{"compound": "Ca1 In6 Y1", "space_group": "P4/mmm", "method": "r²SCAN", "volume [Å³/atom]": 25.0}